Relaxed structures from a DFT study of N on Si's site at the threading edge (a-type) dislocation in SiC (P63mc)

They can include metastable forms and reference structures, such as a clean host or a free molecule. Learned potentials proposed many of the starting structures, and made any amorphous part.

The defect in the perfect supercell (C240NSi239, net moment 1 μB), relaxed in r2SCAN:
480
Lattice="15.3883 -15.992 0 15.3883 15.992 0 0 0 10.0766" pbc="T T T"
Si 16.87 -13.386 0.012
Si 6.161 -5.334 0.004
Si 9.236 -5.33 0
Si 4.637 -2.675 0.013
Si 7.702 -2.667 0.004
Si 10.776 -2.665 0
Si 3.084 -0.035 0.028
Si 6.154 -0.005 0.006
Si 9.233 0 0.002
Si 12.311 0.001 -0.001
Si 4.605 2.652 0.003
Si 7.691 2.665 0.002
Si 10.771 2.668 0
Si 6.15 5.324 0
Si 9.233 5.335 -0.001
Si 12.311 5.337 -0.001
Si 15.387 5.336 -0.001
Si 13.852 8.007 0
Si 16.926 8.004 0.001
Si 20.004 7.999 0
Si 15.394 10.68 0.003
Si 18.47 10.668 0.006
Si 16.961 13.34 0.028
Si 13.871 13.406 0.012
N 0.262 -0.151 0.111
C 0.079 -0.045 1.689
C 13.846 -13.331 1.863
C 16.93 -13.335 1.886
C 12.309 -10.662 1.878
C 15.389 -10.668 1.881
C 18.461 -10.675 1.887
C 7.695 -7.997 1.887
C 10.772 -7.996 1.884
C 13.85 -8 1.883
C 16.927 -8.003 1.885
C 20.003 -8.004 1.886
C 6.16 -5.333 1.892
C 9.236 -5.331 1.889
C 12.313 -5.332 1.886
C 15.39 -5.334 1.885
C 18.466 -5.336 1.885
C 21.544 -5.335 1.885
C 24.624 -5.329 1.885
C 4.629 -2.671 1.902
C 7.701 -2.667 1.893
C 10.775 -2.666 1.889
C 13.851 -2.667 1.887
C 16.928 -2.668 1.885
C 20.004 -2.668 1.884
C 23.082 -2.667 1.882
C 26.164 -2.663 1.881
C 3.102 -0.013 1.905
C 6.162 -0.003 1.895
C 9.236 0 1.891
C 12.312 0.001 1.888
C 15.388 0 1.887
C 18.464 -0.001 1.885
C 21.54 -0.001 1.882
C 24.618 0 1.877
C 27.7 0.004 1.863
C 4.616 2.659 1.892
C 7.694 2.665 1.891
C 10.772 2.667 1.889
C 13.849 2.668 1.888
C 16.925 2.667 1.886
C 20.002 2.666 1.884
C 23.079 2.666 1.88
C 26.156 2.666 1.871
C 6.154 5.327 1.889
C 9.234 5.333 1.888
C 12.311 5.335 1.888
C 15.388 5.334 1.888
C 18.464 5.333 1.887
C 21.542 5.331 1.885
C 24.619 5.331 1.881
C 7.695 7.995 1.887
C 10.775 8.002 1.887
C 13.851 8.003 1.889
C 16.928 8 1.89
C 20.006 7.996 1.889
C 12.318 10.673 1.887
C 15.393 10.668 1.891
C 18.472 10.66 1.895
C 13.857 13.329 1.886
C 16.951 13.313 1.905
Si 15.39 -14.239 2.44
Si 29.259 -0.878 2.44
Si 13.848 -11.555 2.504
Si 16.922 -11.56 2.519
Si 9.233 -8.886 2.515
Si 12.31 -8.887 2.513
Si 15.387 -8.891 2.514
Si 18.464 -8.894 2.516
Si 21.544 -8.888 2.518
Si 7.698 -6.221 2.52
Si 10.774 -6.221 2.517
Si 13.851 -6.223 2.516
Si 16.928 -6.225 2.516
Si 20.005 -6.225 2.516
Si 23.084 -6.219 2.516
Si 6.165 -3.558 2.527
Si 9.238 -3.555 2.521
Si 12.314 -3.556 2.518
Si 15.39 -3.557 2.517
Si 18.466 -3.557 2.516
Si 21.544 -3.556 2.515
Si 24.623 -3.551 2.514
Si 1.569 -0.905 2.51
Si 4.633 -0.896 2.537
Si 7.701 -0.89 2.524
Si 10.775 -0.889 2.52
Si 13.85 -0.889 2.518
Si 16.927 -0.89 2.517
Si 20.003 -0.89 2.515
Si 23.081 -0.889 2.512
Si 26.162 -0.886 2.503
Si 3.081 1.767 2.524
Si 6.158 1.775 2.524
Si 9.235 1.778 2.521
Si 12.311 1.778 2.519
Si 15.388 1.777 2.518
Si 18.464 1.777 2.516
Si 21.541 1.776 2.513
Si 24.619 1.777 2.507
Si 27.696 1.777 2.496
Si 4.615 4.436 2.52
Si 7.695 4.443 2.52
Si 10.773 4.445 2.519
Si 13.85 4.445 2.519
Si 16.926 4.444 2.518
Si 20.003 4.443 2.516
Si 23.081 4.442 2.513
Si 26.158 4.441 2.507
Si 9.236 7.111 2.518
Si 12.313 7.113 2.519
Si 15.389 7.111 2.52
Si 18.466 7.109 2.52
Si 21.544 7.107 2.518
Si 10.777 9.78 2.517
Si 13.853 9.78 2.52
Si 16.931 9.775 2.523
Si 20.01 9.771 2.523
Si 12.316 12.449 2.519
Si 15.398 12.442 2.523
Si 18.481 12.43 2.537
C 15.385 -14.24 4.36
C 13.848 -11.552 4.395
C 16.923 -11.566 4.417
C 9.233 -8.884 4.409
C 12.31 -8.885 4.407
C 15.388 -8.891 4.409
C 18.464 -8.895 4.412
C 21.545 -8.888 4.413
C 7.696 -6.219 4.415
C 10.773 -6.22 4.412
C 13.851 -6.222 4.41
C 16.927 -6.225 4.411
C 20.005 -6.225 4.411
C 23.085 -6.219 4.411
C 6.16 -3.555 4.421
C 9.236 -3.554 4.416
C 12.312 -3.555 4.413
C 15.389 -3.557 4.412
C 18.466 -3.558 4.411
C 21.543 -3.557 4.41
C 24.624 -3.552 4.409
C 1.536 -0.886 4.41
C 4.617 -0.89 4.431
C 7.696 -0.889 4.419
C 10.773 -0.888 4.415
C 13.849 -0.889 4.413
C 16.926 -0.89 4.411
C 20.002 -0.891 4.409
C 23.08 -0.89 4.406
C 26.159 -0.887 4.395
C 29.257 -0.873 4.36
C 3.078 1.77 4.418
C 6.156 1.775 4.418
C 9.234 1.777 4.416
C 12.311 1.778 4.414
C 15.387 1.777 4.413
C 18.464 1.776 4.411
C 21.54 1.776 4.408
C 24.617 1.777 4.402
C 27.693 1.779 4.389
C 4.616 4.437 4.415
C 7.696 4.442 4.415
C 10.773 4.444 4.414
C 13.85 4.445 4.414
C 16.926 4.444 4.413
C 20.003 4.443 4.411
C 23.08 4.443 4.408
C 26.157 4.443 4.402
C 9.237 7.111 4.413
C 12.313 7.112 4.414
C 15.389 7.111 4.415
C 18.466 7.11 4.414
C 21.543 7.109 4.413
C 10.778 9.781 4.413
C 13.853 9.779 4.415
C 16.93 9.777 4.418
C 20.006 9.775 4.418
C 15.394 12.443 4.418
C 18.469 12.441 4.431
C 12.321 12.451 4.417
Si 15.385 -15.99 5.023
Si 16.918 -13.351 5.032
Si 13.847 -13.331 5.004
Si 12.309 -10.663 5.026
Si 15.383 -10.669 5.032
Si 18.462 -10.673 5.039
Si 7.695 -7.997 5.036
Si 10.772 -7.997 5.033
Si 13.849 -8 5.033
Si 16.926 -8.003 5.034
Si 20.003 -8.003 5.036
Si 6.159 -5.332 5.042
Si 9.236 -5.331 5.038
Si 12.312 -5.333 5.035
Si 15.389 -5.335 5.035
Si 18.466 -5.335 5.035
Si 21.544 -5.334 5.034
Si 24.624 -5.327 5.035
Si 7.699 -2.666 5.042
Si 10.775 -2.666 5.038
Si 13.851 -2.667 5.036
Si 16.927 -2.668 5.035
Si 20.004 -2.668 5.034
Si 23.082 -2.665 5.032
Si 26.162 -2.658 5.032
Si 6.157 -0.001 5.047
Si 9.235 0 5.041
Si 12.312 0 5.038
Si 15.388 0 5.036
Si 18.464 -0.001 5.034
Si 21.541 -0.001 5.031
Si 24.619 0 5.026
Si 27.7 0.003 5.004
Si 4.616 2.661 5.041
Si 7.695 2.666 5.04
Si 10.773 2.667 5.038
Si 13.849 2.667 5.037
Si 16.926 2.666 5.036
Si 20.003 2.665 5.034
Si 23.08 2.665 5.03
Si 26.157 2.665 5.024
Si 6.155 5.328 5.038
Si 9.235 5.333 5.038
Si 12.312 5.334 5.038
Si 15.388 5.333 5.037
Si 18.465 5.332 5.037
Si 21.542 5.331 5.034
Si 24.62 5.33 5.03
Si 7.695 7.996 5.036
Si 10.775 8.002 5.037
Si 13.851 8.001 5.038
Si 16.928 7.999 5.039
Si 20.005 7.997 5.039
Si 12.317 10.672 5.039
Si 15.392 10.666 5.041
Si 18.468 10.663 5.046
Si 13.865 13.347 5.032
Si 4.622 -2.667 5.05
Si 3.073 -0.001 5.052
Si 16.926 13.333 5.052
C 16.912 -13.358 6.941
C 13.846 -13.319 6.888
C 12.306 -10.658 6.914
C 15.384 -10.668 6.921
C 18.459 -10.678 6.928
C 7.694 -7.995 6.925
C 10.771 -7.994 6.921
C 13.849 -7.998 6.921
C 16.926 -8.003 6.923
C 20.002 -8.005 6.925
C 6.158 -5.331 6.93
C 9.235 -5.33 6.926
C 12.312 -5.331 6.924
C 15.389 -5.334 6.923
C 18.466 -5.336 6.923
C 21.543 -5.335 6.924
C 24.624 -5.328 6.924
C 4.621 -2.666 6.937
C 7.697 -2.665 6.931
C 10.774 -2.665 6.927
C 13.85 -2.666 6.925
C 16.927 -2.668 6.924
C 20.003 -2.668 6.922
C 23.081 -2.667 6.921
C 26.161 -2.66 6.92
C 6.152 -0.001 6.935
C 9.232 0.001 6.93
C 12.31 0.001 6.927
C 15.387 0 6.925
C 18.463 -0.001 6.923
C 21.538 -0.001 6.92
C 24.614 0 6.913
C 27.689 -0.002 6.887
C 30.751 0.015 6.915
C 4.612 2.658 6.929
C 7.693 2.665 6.929
C 10.771 2.668 6.927
C 13.849 2.668 6.926
C 16.925 2.667 6.925
C 20.001 2.666 6.922
C 23.078 2.666 6.918
C 26.155 2.666 6.912
C 6.153 5.326 6.927
C 9.234 5.333 6.927
C 12.311 5.335 6.926
C 15.388 5.335 6.926
C 18.464 5.333 6.925
C 21.541 5.332 6.923
C 24.618 5.332 6.919
C 7.695 7.995 6.925
C 10.776 8.004 6.927
C 13.852 8.004 6.927
C 16.927 8.002 6.928
C 20.003 7.999 6.928
C 12.32 10.676 6.928
C 15.392 10.672 6.929
C 18.466 10.668 6.934
C 13.868 13.356 6.941
C 3.059 -0.002 6.952
C 16.92 13.346 6.952
Si 12.307 -12.436 7.54
Si 15.375 -12.447 7.549
Si 10.769 -9.772 7.55
Si 24.619 -1.774 7.55
Si 27.699 -1.762 7.549
Si 23.077 0.888 7.549
Si 26.154 0.888 7.54
Si 29.207 0.905 7.544
Si 24.618 3.554 7.548
Si 18.451 -12.46 7.556
Si 13.846 -9.776 7.55
Si 16.922 -9.782 7.553
Si 19.998 -9.785 7.557
Si 9.233 -7.107 7.556
Si 12.311 -7.109 7.554
Si 15.388 -7.112 7.554
Si 18.464 -7.114 7.555
Si 21.541 -7.113 7.555
Si 4.621 -4.443 7.565
Si 7.697 -4.442 7.56
Si 10.774 -4.442 7.557
Si 13.851 -4.444 7.555
Si 16.927 -4.445 7.554
Si 20.004 -4.446 7.554
Si 23.082 -4.443 7.553
Si 26.163 -4.434 7.554
Si 3.086 -1.781 7.574
Si 6.16 -1.778 7.565
Si 9.236 -1.776 7.56
Si 12.313 -1.777 7.557
Si 15.389 -1.778 7.556
Si 18.465 -1.778 7.554
Si 21.542 -1.778 7.552
Si 1.489 0.85 7.599
Si 4.607 0.884 7.564
Si 7.692 0.889 7.562
Si 10.772 0.89 7.559
Si 13.849 0.89 7.557
Si 16.925 0.889 7.555
Si 20.001 0.888 7.553
Si 6.15 3.549 7.559
Si 9.232 3.556 7.559
Si 12.31 3.557 7.558
Si 15.387 3.557 7.557
Si 18.464 3.556 7.555
Si 21.541 3.555 7.552
Si 7.692 6.218 7.557
Si 10.773 6.225 7.557
Si 13.85 6.226 7.558
Si 16.926 6.224 7.558
Si 20.003 6.221 7.556
Si 23.081 6.219 7.553
Si 9.234 8.887 7.556
Si 12.316 8.897 7.557
Si 15.389 8.894 7.559
Si 18.465 8.889 7.561
Si 21.545 8.884 7.559
Si 13.86 11.574 7.556
Si 16.927 11.562 7.564
Si 15.396 14.277 7.599
C 12.29 -12.414 9.435
C 15.373 -12.45 9.444
C 10.764 -9.764 9.444
C 13.847 -9.775 9.445
C 16.922 -9.784 9.448
C 12.311 -7.108 9.448
C 15.389 -7.112 9.448
C 18.464 -7.115 9.449
C 13.851 -4.444 9.45
C 16.928 -4.445 9.449
C 20.004 -4.446 9.449
C 23.082 -4.445 9.448
C 26.164 -4.434 9.448
C 18.465 -1.778 9.449
C 21.541 -1.778 9.447
C 24.618 -1.777 9.445
C 27.699 -1.76 9.444
C 16.924 0.89 9.45
C 19.998 0.889 9.448
C 23.068 0.889 9.443
C 26.126 0.891 9.434
C 29.07 0.983 9.366
C 18.462 3.557 9.45
C 21.537 3.556 9.447
C 24.611 3.558 9.442
C 23.078 6.221 9.448
C 18.43 -12.497 9.451
C 19.991 -9.796 9.452
C 9.232 -7.105 9.45
C 21.539 -7.117 9.45
C 4.625 -4.446 9.459
C 7.697 -4.442 9.455
C 10.774 -4.442 9.452
C 3.107 -1.793 9.468
C 6.165 -1.78 9.46
C 9.238 -1.776 9.455
C 12.313 -1.776 9.452
C 15.389 -1.777 9.45
C 4.602 0.879 9.459
C 7.691 0.888 9.457
C 10.771 0.891 9.453
C 13.849 0.891 9.451
C 6.145 3.546 9.454
C 9.23 3.556 9.454
C 12.309 3.559 9.452
C 15.386 3.558 9.451
C 7.69 6.216 9.452
C 10.774 6.229 9.452
C 13.849 6.228 9.453
C 16.925 6.226 9.452
C 20.001 6.223 9.451
C 9.233 8.887 9.45
C 12.321 8.909 9.453
C 15.389 8.9 9.454
C 18.465 8.892 9.455
C 21.544 8.884 9.453
C 13.88 11.611 9.451
C 16.928 11.569 9.458
C 1.425 0.727 9.562
C 15.47 14.394 9.562
Si 13.822 -13.325 10.051
Si 12.3 -10.653 10.065
Si 15.383 -10.672 10.069
Si 18.446 -10.693 10.074
Si 7.694 -7.996 10.074
Si 10.769 -7.993 10.071
Si 13.85 -8 10.071
Si 16.926 -8.005 10.072
Si 19.998 -8.01 10.074
Si 12.313 -5.332 10.074
Si 15.39 -5.334 10.073
Si 18.466 -5.336 10.073
Si 21.542 -5.336 10.072
Si 24.625 -5.327 10.073
Si 13.851 -2.666 10.074
Si 16.927 -2.667 10.073
Si 20.004 -2.668 10.072
Si 23.081 -2.667 10.07
Si 26.164 -2.657 10.069
Si 15.387 0.001 10.074
Si 18.463 0 10.072
Si 21.536 0 10.07
Si 24.606 0.003 10.064
Si 27.682 0.021 10.051
Si 13.848 2.668 10.075
Si 16.925 2.667 10.074
Si 20.001 2.667 10.072
Si 23.076 2.666 10.067
Si 26.151 2.669 10.056
Si 18.463 5.334 10.075
Si 21.541 5.332 10.072
Si 24.617 5.332 10.068
Si 7.694 7.995 10.074
Si 10.777 8.009 10.075
Si 12.326 10.695 10.074

The defect in the perfect supercell (C240NSi239, charge -1), relaxed in r2SCAN:
480
Lattice="15.3883 -15.992 0 15.3883 15.992 0 0 0 10.0766" pbc="T T T"
Si 7.697 -8 0.002
Si 6.155 -5.338 0.007
Si 9.229 -5.329 0.001
Si 24.624 -5.329 0.002
Si 4.616 -2.683 0.018
Si 7.684 -2.664 0.006
Si 10.763 -2.662 0.001
Si 23.091 -2.662 0.001
Si 26.17 -2.664 0.006
Si 6.131 0.001 0.006
Si 9.215 0.001 0.002
Si 12.3 0.001 0
Si 15.384 0 -0.001
Si 18.469 0 -0.001
Si 21.554 0.001 0
Si 24.639 0.001 0.002
Si 27.722 0.001 0.006
Si 10.759 2.664 0
Si 13.843 2.663 0.001
Si 16.927 2.662 0.001
Si 20.011 2.663 0.001
Si 23.094 2.664 0
Si 12.304 5.326 0.002
Si 15.386 5.325 0.003
Si 18.468 5.325 0.003
Si 21.549 5.326 0.002
Si 10.768 7.992 0.002
Si 13.846 7.988 0.005
Si 16.927 7.986 0.006
Si 20.007 7.988 0.005
Si 15.387 10.648 0.01
Si 18.466 10.648 0.01
Si 12.31 10.654 0.008
Si 13.849 13.309 0.018
Si 16.927 13.304 0.018
C 16.927 -13.358 1.793
C 13.859 -13.324 1.879
C 12.315 -10.658 1.88
C 15.386 -10.656 1.856
C 18.467 -10.656 1.856
C 7.696 -7.997 1.891
C 10.772 -7.993 1.885
C 13.849 -7.989 1.877
C 16.927 -7.988 1.871
C 20.004 -7.989 1.877
C 23.081 -7.993 1.885
C 6.154 -5.334 1.897
C 9.23 -5.328 1.891
C 12.307 -5.325 1.885
C 15.387 -5.324 1.881
C 18.467 -5.324 1.881
C 21.546 -5.325 1.885
C 24.624 -5.328 1.891
C 4.612 -2.668 1.91
C 7.685 -2.664 1.896
C 10.764 -2.662 1.89
C 13.845 -2.661 1.887
C 16.927 -2.661 1.885
C 20.009 -2.661 1.887
C 23.089 -2.662 1.89
C 26.168 -2.664 1.896
C 0.016 -0.005 1.877
C 3.061 -0.005 1.876
C 6.135 -0.002 1.899
C 9.218 0.001 1.892
C 12.301 0.001 1.889
C 15.385 0.002 1.888
C 18.469 0.002 1.888
C 21.552 0.001 1.889
C 24.636 0.001 1.892
C 27.719 -0.002 1.9
C 4.606 2.668 1.879
C 7.682 2.666 1.887
C 10.762 2.665 1.889
C 13.844 2.664 1.89
C 16.927 2.663 1.89
C 20.009 2.664 1.89
C 23.091 2.665 1.889
C 26.171 2.666 1.887
C 6.15 5.334 1.88
C 9.227 5.331 1.887
C 12.306 5.327 1.891
C 15.386 5.326 1.892
C 18.467 5.326 1.892
C 21.548 5.328 1.891
C 24.627 5.331 1.887
C 10.769 7.994 1.891
C 13.847 7.99 1.894
C 16.927 7.988 1.895
C 20.006 7.99 1.894
C 12.311 10.658 1.897
C 15.388 10.651 1.899
C 18.466 10.652 1.899
C 13.853 13.324 1.91
C 16.927 13.313 1.906
Si 15.406 -14.214 2.502
Si 16.927 -11.56 2.462
Si 13.86 -11.548 2.507
Si 9.237 -8.885 2.519
Si 12.315 -8.882 2.512
Si 15.391 -8.884 2.502
Si 18.462 -8.884 2.502
Si 21.538 -8.882 2.512
Si 7.693 -6.22 2.524
Si 10.77 -6.216 2.518
Si 13.848 -6.215 2.512
Si 16.927 -6.216 2.509
Si 20.005 -6.215 2.512
Si 23.083 -6.217 2.518
Si 6.149 -3.554 2.532
Si 9.225 -3.551 2.523
Si 24.629 -3.551 2.523
Si 12.305 -3.549 2.518
Si 15.386 -3.55 2.515
Si 18.467 -3.55 2.515
Si 21.549 -3.55 2.518
Si 1.538 -0.894 2.528
Si 4.59 -0.883 2.541
Si 7.675 -0.885 2.528
Si 10.758 -0.885 2.522
Si 13.843 -0.885 2.519
Si 16.927 -0.886 2.518
Si 20.011 -0.885 2.519
Si 23.095 -0.885 2.522
Si 26.179 -0.885 2.528
Si 29.264 -0.883 2.541
Si 3.059 1.778 2.502
Si 6.137 1.781 2.52
Si 9.218 1.779 2.52
Si 12.301 1.778 2.52
Si 15.385 1.777 2.52
Si 18.469 1.777 2.52
Si 21.552 1.778 2.521
Si 24.635 1.779 2.521
Si 27.716 1.781 2.52
Si 4.605 4.444 2.507
Si 7.683 4.443 2.516
Si 10.763 4.441 2.52
Si 13.845 4.44 2.522
Si 16.927 4.44 2.522
Si 20.009 4.44 2.522
Si 23.09 4.441 2.52
Si 26.171 4.444 2.516
Si 9.228 7.107 2.519
Si 12.306 7.104 2.523
Si 15.386 7.103 2.525
Si 18.467 7.103 2.525
Si 21.547 7.104 2.523
Si 10.772 9.772 2.524
Si 13.848 9.767 2.527
Si 16.927 9.766 2.529
Si 20.005 9.767 2.527
Si 12.316 12.438 2.533
Si 15.389 12.43 2.535
Si 18.464 12.43 2.535
C 16.927 -11.53 4.345
C 15.407 -14.206 4.401
C 13.855 -11.543 4.401
C 9.235 -8.883 4.414
C 12.312 -8.878 4.407
C 15.386 -8.868 4.394
C 18.467 -8.868 4.394
C 21.542 -8.878 4.407
C 7.691 -6.219 4.418
C 10.768 -6.214 4.413
C 13.846 -6.207 4.407
C 16.927 -6.206 4.403
C 20.007 -6.207 4.407
C 23.085 -6.214 4.413
C 6.145 -3.552 4.425
C 9.223 -3.549 4.419
C 12.303 -3.545 4.413
C 15.385 -3.544 4.41
C 18.468 -3.544 4.41
C 21.55 -3.545 4.413
C 24.631 -3.549 4.419
C 1.538 -0.9 4.42
C 7.669 -0.884 4.424
C 10.757 -0.883 4.417
C 13.842 -0.882 4.414
C 16.927 -0.882 4.413
C 20.011 -0.882 4.414
C 23.097 -0.883 4.417
C 26.184 -0.884 4.425
C 3.058 1.787 4.401
C 6.14 1.78 4.413
C 9.22 1.779 4.415
C 12.302 1.779 4.415
C 15.385 1.779 4.415
C 18.468 1.779 4.415
C 21.551 1.779 4.415
C 24.633 1.779 4.415
C 27.713 1.78 4.413
C 4.61 4.449 4.401
C 7.687 4.444 4.41
C 10.765 4.442 4.415
C 13.845 4.441 4.416
C 16.927 4.44 4.417
C 20.008 4.441 4.416
C 23.088 4.442 4.415
C 26.167 4.444 4.411
C 9.23 7.109 4.413
C 12.307 7.104 4.417
C 15.387 7.102 4.419
C 18.467 7.102 4.419
C 21.546 7.104 4.417
C 10.774 9.773 4.418
C 13.849 9.766 4.422
C 16.927 9.764 4.423
C 20.005 9.766 4.421
C 12.32 12.44 4.426
C 15.39 12.427 4.426
C 18.463 12.427 4.426
C 4.571 -0.875 4.458
C 29.282 -0.875 4.459
Si 13.873 -13.323 5.032
Si 12.322 -10.659 5.031
Si 15.4 -10.651 5.016
Si 18.453 -10.651 5.016
Si 7.697 -7.997 5.04
Si 10.775 -7.993 5.035
Si 13.851 -7.987 5.028
Si 16.927 -7.987 5.023
Si 20.002 -7.987 5.028
Si 23.078 -7.993 5.035
Si 6.151 -5.331 5.045
Si 9.229 -5.327 5.04
Si 12.307 -5.324 5.035
Si 15.387 -5.323 5.031
Si 18.466 -5.323 5.031
Si 21.546 -5.324 5.035
Si 24.624 -5.327 5.04
Si 7.68 -2.66 5.046
Si 10.761 -2.66 5.04
Si 13.844 -2.66 5.036
Si 16.927 -2.66 5.035
Si 20.009 -2.66 5.036
Si 23.092 -2.66 5.04
Si 26.173 -2.661 5.047
Si 9.211 0.004 5.042
Si 12.298 0.003 5.039
Si 15.384 0.002 5.037
Si 18.469 0.002 5.038
Si 21.555 0.003 5.039
Si 24.643 0.004 5.042
Si 4.592 2.669 5.032
Si 7.675 2.667 5.037
Si 10.759 2.665 5.039
Si 13.843 2.664 5.039
Si 16.927 2.664 5.039
Si 20.01 2.664 5.039
Si 23.094 2.665 5.039
Si 26.178 2.667 5.037
Si 6.143 5.333 5.031
Si 9.223 5.33 5.037
Si 12.304 5.328 5.04
Si 15.386 5.327 5.041
Si 18.468 5.327 5.041
Si 21.549 5.328 5.04
Si 24.63 5.33 5.037
Si 10.768 7.995 5.04
Si 13.846 7.991 5.043
Si 16.927 7.989 5.045
Si 20.007 7.991 5.043
Si 12.314 10.661 5.046
Si 15.388 10.653 5.049
Si 18.465 10.653 5.049
Si 16.926 -13.289 5.077
Si 4.6 -2.663 5.058
Si 0.066 0.038 5.094
Si 3.011 0.038 5.094
Si 6.119 0.009 5.052
Si 27.734 0.009 5.052
Si 13.865 13.329 5.058
Si 16.927 13.316 5.053
C 13.87 -13.314 6.915
C 16.926 -13.157 6.864
C 12.313 -10.654 6.918
C 15.37 -10.613 6.903
C 18.483 -10.613 6.902
C 7.695 -7.999 6.929
C 10.77 -7.99 6.924
C 13.841 -7.971 6.916
C 16.927 -7.974 6.911
C 20.013 -7.971 6.916
C 23.083 -7.991 6.924
C 6.153 -5.338 6.934
C 9.227 -5.326 6.929
C 12.303 -5.318 6.923
C 15.386 -5.317 6.92
C 18.468 -5.317 6.92
C 21.55 -5.318 6.924
C 24.627 -5.326 6.929
C 4.603 -2.68 6.941
C 7.676 -2.66 6.935
C 10.759 -2.658 6.929
C 13.843 -2.657 6.925
C 16.927 -2.657 6.924
C 20.01 -2.657 6.925
C 23.094 -2.658 6.929
C 26.177 -2.66 6.935
C 6.078 0.005 6.94
C 9.2 0.004 6.931
C 12.295 0.003 6.928
C 15.384 0.003 6.927
C 18.47 0.003 6.927
C 21.558 0.003 6.928
C 24.654 0.004 6.931
C 27.776 0.005 6.94
C 4.594 2.678 6.915
C 7.675 2.666 6.926
C 10.759 2.665 6.928
C 13.843 2.664 6.928
C 16.927 2.663 6.928
C 20.01 2.664 6.928
C 23.094 2.665 6.928
C 26.178 2.666 6.926
C 6.152 5.338 6.918
C 9.226 5.329 6.925
C 12.305 5.326 6.929
C 15.386 5.324 6.93
C 18.468 5.324 6.93
C 21.548 5.326 6.929
C 24.627 5.329 6.926
C 10.77 7.993 6.929
C 13.846 7.986 6.932
C 16.927 7.984 6.933
C 20.007 7.986 6.932
C 15.386 10.641 6.937
C 18.467 10.641 6.937
C 12.312 10.654 6.934
C 13.862 13.312 6.941
C 16.927 13.28 6.935
C 0.184 -0.014 7.036
C 2.893 -0.015 7.036
Si 12.337 -12.435 7.549
Si 15.434 -12.419 7.505
Si 18.419 -12.419 7.505
Si 13.851 -9.752 7.539
Si 16.927 -9.761 7.528
Si 20.002 -9.752 7.539
Si 15.387 -7.097 7.545
Si 18.466 -7.097 7.545
Si 6.128 3.557 7.549
Si 10.779 -9.771 7.553
Si 9.233 -7.106 7.558
Si 12.308 -7.096 7.552
Si 21.546 -7.096 7.552
Si 4.613 -4.452 7.569
Si 7.686 -4.439 7.563
Si 10.764 -4.435 7.558
Si 13.845 -4.435 7.553
Si 16.927 -4.436 7.552
Si 20.008 -4.435 7.553
Si 23.089 -4.435 7.558
Si 26.168 -4.439 7.563
Si 3.047 -1.808 7.587
Si 6.125 -1.775 7.567
Si 9.215 -1.773 7.561
Si 12.3 -1.773 7.558
Si 15.385 -1.774 7.556
Si 18.469 -1.774 7.556
Si 21.553 -1.773 7.558
Si 24.639 -1.773 7.562
Si 27.728 -1.775 7.567
Si 4.506 0.918 7.578
Si 7.645 0.891 7.562
Si 10.748 0.889 7.559
Si 13.84 0.888 7.558
Si 16.927 0.888 7.558
Si 20.014 0.888 7.558
Si 23.105 0.889 7.559
Si 26.209 0.892 7.562
Si 29.347 0.918 7.578
Si 12.3 3.55 7.559
Si 15.385 3.549 7.56
Si 18.469 3.549 7.56
Si 21.553 3.55 7.559
Si 9.215 3.551 7.557
Si 24.638 3.551 7.557
Si 7.686 6.221 7.553
Si 10.764 6.215 7.558
Si 13.844 6.211 7.561
Si 16.927 6.21 7.562
Si 20.009 6.211 7.561
Si 23.089 6.215 7.558
Si 9.232 8.886 7.558
Si 12.308 8.879 7.562
Si 15.386 8.871 7.565
Si 18.468 8.871 7.565
Si 21.545 8.879 7.562
Si 13.852 11.54 7.569
Si 16.927 11.523 7.568
Si 15.418 14.184 7.587
N 1.538 0.214 7.787
C 1.538 0.734 9.239
C 12.321 -12.437 9.446
C 15.383 -12.428 9.41
C 18.469 -12.428 9.41
C 10.775 -9.77 9.448
C 13.848 -9.763 9.435
C 16.927 -9.764 9.428
C 20.005 -9.763 9.435
C 12.308 -7.1 9.447
C 15.387 -7.099 9.441
C 18.466 -7.099 9.441
C 21.545 -7.1 9.447
C 13.846 -4.437 9.448
C 16.927 -4.436 9.447
C 20.007 -4.437 9.448
C 6.144 3.555 9.446
C 7.69 6.221 9.448
C 9.232 -7.106 9.453
C 4.618 -4.458 9.465
C 7.689 -4.443 9.458
C 10.766 -4.438 9.453
C 23.087 -4.438 9.453
C 26.164 -4.443 9.458
C 3.083 -1.824 9.472
C 6.144 -1.78 9.463
C 9.223 -1.776 9.456
C 12.303 -1.775 9.453
C 15.385 -1.775 9.451
C 18.468 -1.775 9.451
C 21.55 -1.775 9.453
C 24.631 -1.776 9.457
C 27.71 -1.78 9.463
C 4.593 0.888 9.463
C 7.673 0.887 9.457
C 10.758 0.887 9.454
C 13.843 0.887 9.453
C 16.927 0.887 9.453
C 20.011 0.887 9.453
C 23.095 0.887 9.454
C 26.18 0.887 9.457
C 29.26 0.888 9.463
C 12.303 3.55 9.454
C 15.385 3.548 9.455
C 18.468 3.548 9.455
C 21.55 3.55 9.454
C 9.222 3.552 9.452
C 24.631 3.552 9.452
C 10.767 6.215 9.453
C 13.846 6.211 9.456
C 16.927 6.21 9.457
C 20.008 6.211 9.456
C 23.087 6.215 9.454
C 9.233 8.886 9.453
C 12.308 8.877 9.458
C 15.387 8.871 9.46
C 18.467 8.871 9.46
C 21.545 8.877 9.457
C 13.847 11.534 9.465
C 16.927 11.527 9.464
C 15.382 14.168 9.472
Si 16.926 -13.372 9.908
Si 15.391 -10.664 10.046
Si 18.462 -10.664 10.046
Si 13.871 -13.319 10.065
Si 12.32 -10.659 10.066
Si 10.774 -7.994 10.073
Si 13.85 -7.993 10.065
Si 16.927 -7.995 10.059
Si 20.003 -7.993 10.065
Si 23.079 -7.994 10.073
Si 12.307 -5.327 10.073
Si 15.387 -5.327 10.069
Si 18.466 -5.327 10.069
Si 21.546 -5.327 10.073
Si 13.845 -2.663 10.074
Si 16.927 -2.663 10.073
Si 20.009 -2.663 10.074
Si 3.071 -0.044 10.061
Si 4.593 2.673 10.065
Si 7.676 2.667 10.074
Si 26.177 2.667 10.075
Si 6.145 5.333 10.066
Si 9.224 5.329 10.074
Si 24.63 5.33 10.075
Si 15.394 15.948 10.061
